Calculated properties

* sodium lithium cobalt fluoride (NaLi₂CoF₆) (R3): HSE06 computed ε(lowest unoccupied) − ε(highest occupied) 3.837 eV, maximum local spin moment 3.307 μB
* Ti-Pt-Cu compound TiPtCu₂ (P2₁/m): HSE06 cell volume per atom 13.8 Å³ per atom
* CaPt4Ge2 (P42/mnm), neutral H interstitial, 28-atom cell, from the pure elements: r²SCAN+SOC (remark: doubtful: it includes the strain energy of another functional's geometry) energy of formation 0.50 eV
* Ti-Hf compound TiHf₈ (P6/mmm): AM05 computed energy gap 0.00 eV
* Ba-Pd-In-Ga compound BaPdInGa (R3m), (112̄0) facet, 4.5 Å film: r2SCAN (remark: doubtful: the gap is so narrow that the bands may be crossed or inverted) computed energy gap 0.10 eV
* W-Pt-Au compound WPtAu (P4/nmm), (001) facet, 12.3 Å film: r2SCAN surface energy per unit area 0.84 J/m^2
* ZrNi4P2 (P42/mnm), W substituting for Zr, 1 in 4: LDA (remark: doubtful: it includes the strain energy of another functional's geometry) ΔE_sub 3.24 eV
* (100) AgBiF₂S surface (Cmcm), 7.6 Å film: HSE03 (remark: doubtful: the cells may differ in a second way, such as a distortion that only some of them made, so their differences needn't come from the stated change) computed energy gap 3.73 eV
* Mn-Fe-Co compound Mn₃Fe₂Co₂ (R3m), (112̄0) facet, 3.6 Å film: r2SCAN total magnetic moment per atom 2.94 μB/atom
* K2TlVSe4 (I-42m), (001) surface, 7.6 Å film: PBEsol ionization potential (IP) 5.49 eV
* W-Rh-Pt compound WRhPt (Imm2): r2SCAN a-axis length 2.745 Å, unit-cell parameter b 3.875 Å, cell parameter along the c axis 8.314 Å, volumetric mass density 18.10 g cm⁻³, avg. NN distance rNN 2.716 Å, separation of the closest pair of atoms 2.715 Å
* Zr-Cu-Zn compound ZrCu₄Zn (F4̄3m), neutral copper antisite on the zirconium site, 24-atom cell: HSE06 electronic DOS in a window of about ±0.4 eV centered on the Fermi energy 0.356 states/eV per atom
* lithium copper oxide (Li₅CuO₄) (P1̄), (100) facet, 13.2 Å film: r2SCAN electron affinity χ 3.15 eV
* Au-Cu-Mg compound AuCu₂Mg (F222): r2SCAN electronic DOS in a window of about ±0.4 eV centered on the Fermi energy 0.286 states/eV per atom, polycrystalline shear modulus in the Voigt-Reuss-Hill approximation 36.95 GPa, Young's modulus E in the Hill approximation 100.5 GPa, Poisson's ratio (Hill) 0.360, longitudinal wave speed cL in a polycrystal 4.095 km/s, transverse wave speed cT in a polycrystalline solid 1.917 km/s
* L12 TiPt3 (Pm-3m), Lu substituting for Ti, 1 in 8: LDA (remark: doubtful) electronic DOS in a window of about ±0.4 eV centered on the Fermi energy 0.587 states/eV per atom
* titanium vanadium carbide (Ti₃V₂C₅), (010)-oriented slab, about 8 Å thick: r2SCAN electron work function 4.16 eV
* ruthenium cobalt silicide (Ru₃Co₅Si₈) (R3), neutral ruthenium antisite on the cobalt site (next to 7 Si), 32-atom cell, from the pure elements: SevenNet-0 (machine-learned potential) energy of formation -0.04 eV
* palladium nickel germanide (PdNi₂Ge₂) (Pm), (010) facet, 12.9 Å film: HSE06 computed energy gap 0.00 eV
* indium gallium lutetium oxide (InGaLu₂O₆) (C2/m): MACE-MPA-0 (machine-learned potential) cell volume per atom 11.5 Å³ per atom
* GeSi₅W₃ (Fmm2): PET-OMat-S (machine-learned potential) polycrystalline shear modulus in the Voigt-Reuss-Hill approximation 151.5 GPa, Young's modulus E in the Hill approximation 365.4 GPa, Poisson's ratio (Hill) 0.206
* BiPTe₃ (C2/m): r²SCAN+D3(BJ) mean Bi–neighbor distance (6 nearest neighbors) 3.125 Å
* Ti-V-Mo-Pd compound TiVMo₂Pd₂ (Imma): r²SCAN+SOC formation enthalpy -0.30 eV atom⁻¹
* Sr-Au-Ga-Al compound Sr₂Au₄Ga₃Al (C222), palladium-for-gold substitution (site 3 of 3), 1 in 12: HSE06 ΔE_sub -0.46 eV
* iron cobalt hafnium silicide (FeCoHfSi₂) (I4̄m2): r2SCAN formation enthalpy -0.58 eV atom⁻¹
* niobium telluride (NbTe₂) (P6̄m2), 2D sheet, 2 layers: HSE06+D3(BJ) computed energy gap 0.00 eV [measured: bulk NbTe2 (phase not stated): band gap = 0 eV (metallic, no gap)]
* chromium rhodium telluride (CrRh₂Te₄) (C2/m), (001) facet, 5.9 Å film: HISS computed energy gap 0.00 eV
* Sr-Ca-Au-Ag compound SrCaAuAg, (110)-oriented slab, about 8 Å thick, with Zn for the outermost Ag: PBEsol+D3(BJ) electron work function 2.82 eV
* Y-Pd-Zn compound Y₃Pd₂Zn (P3̄m1), (101̄0) facet, 12.8 Å film: HSE06 (remark: doubtful: it includes the strain energy of another functional's geometry) surface energy per unit area 1.12 J/m^2
* La-Y-Ga compound La₃YGa₄ (P4/mmm): r2SCAN electronic DOS in a window of about ±0.4 eV centered on the Fermi energy 0.546 states/eV per atom
* calcium zinc arsenide (CaZnAs) (C2/m), (010) facet, 12.6 Å film: HSE06 computed energy gap 0.94 eV
* Nb2VB6 (R-3m): rSCAN electronic DOS in a window of about ±0.4 eV centered on the Fermi energy 0.407 states/eV per atom
* Cu2ZnGeTe4 (I-42m), P substituting for Ge, 1 in 4: PBEsol (remark: doubtful) ΔE_sub 1.04 eV